{"formula": "Pca2₁ HfO2", "case": "(111) film at 0% biaxial strain, uniform polarization reversal with the polar and spacer layers swapping roles", "xc": "DFT-PBEsol", "remark": "the same calculation in r2SCAN+rVV10 missed its lab check; another path to the same state is lower; real films switch at far lower fields", "intrinsic coercive field from the maximum slope of the switching path, forward [MV/cm]": 16.7, "backward-switching intrinsic Ec, from the steepest gradient of the energy–polarization path [MV/cm]": 16.5}
{"formula": "CH2C(C)CHO* → CH2C(C)CO* + H* on Ru(10-15)", "xc": "rev-vdW-DF2", "dTS(C-H), breaking bond [Å]": 1.52, "magnitude of the TS imaginary frequency with the slab atoms held fixed [cm^-1]": 794, "transition-state net Bader charge of the adsorbate [e]": -1.36, "zero-point energy correction to the forward activation energy [eV]": -0.16}
{"formula": "clean, dimerized Si0.5Ge0.5(100) with p(2x2) dimer buckling", "case": "C atom (in C3H9Si; bonded to 3 H and Si; one of 3 alike) of reacted SiMe3Cl (split into C3H9Si (on Ge) and Cl (on Si)), coverage 0.82 per nm²", "xc": "r2SCAN+rVV10", "remark": "one random arrangement of the alloy; other products may be lower", "bond distance R(C–H) [Å]": 1.09, "bond distance R(C–Si) [Å]": 1.87, "vertical distance above the highest heavy atom of the adsorbate-free surface [Å]": 2.7}
{"formula": "CH2CHO* → CHCHO* + H* on W(110)", "xc": "rev-vdW-DF2", "remark": "this method missed its lab check", "activation energy (Ea) relative to the adsorbed reactant state [eV]": 0.42}
{"formula": "a free-standing (111) film of 8 cation layers cut from polar orthorhombic (Pca21) ZrO2", "case": "polar axis c, with 4 H2O taken up on each face and 1 × (H⁺ taken off on the positive face and H⁺ added on the negative face) per 46 Å² cell", "xc": "r2SCAN+rVV10", "remark": "not checked against measurements", "average bond length d_avg in cation layer 1 counted from the face on the positive side of the polarization [Å]": 2.170, "average bond length d_avg in cation layer 2 counted from the face on the positive side of the polarization [Å]": 2.150, "average bond length d_avg in cation layer 3 counted from the face on the positive side of the polarization [Å]": 2.149, "average bond length d_avg in cation layer 4 counted from the face on the positive side of the polarization [Å]": 2.148, "average bond length d_avg in cation layer 5 counted from the face on the positive side of the polarization [Å]": 2.148, "average bond length d_avg in cation layer 6 counted from the face on the positive side of the polarization [Å]": 2.148}
{"formula": "germanium-I", "case": "substitutional Cr atom, net spin 2 μB at charge 0 and 3 μB at charge -1", "xc": "DFT (r2SCAN)", "remark": "may be a broken-symmetry spin state; such values missed their lab check", "PL band width W(0 K) for hole capture by the -1 state [eV]": 0.08}
{"formula": "amorphous In-Ga-Zn oxide (In:Ga:Zn = 2:1:1)", "case": "Ga atom (neighbours O at 1.88, 1.89, 1.91, 1.96 and 2.19 Å; nearest metal Zn at 2.94 Å), defect-free, quenched sample 5", "xc": "LAK ΔSCF on r2SCAN geometries", "remark": "not checked against measurements; a learned potential made the glass", "Ga 2p core-level binding energy shift relative to the Ga average in the defect-free film [eV]": -0.19}
{"formula": "gas-phase reaction ZnMe(SiCl3) → ZnMe + SiCl3", "xc": "a collision-limit estimate on CCSD(T)//PBE0-D3(BJ)", "remark": "not checked against measurements", "upper-bound log10 k(p→∞) at 200 °C, with k in s⁻¹": -15.7, "upper-bound log10 k(p→∞) at 300 °C, with k in s⁻¹": -9.7, "upper-bound log10 k(p→∞) at 400 °C, with k in s⁻¹": -5.5}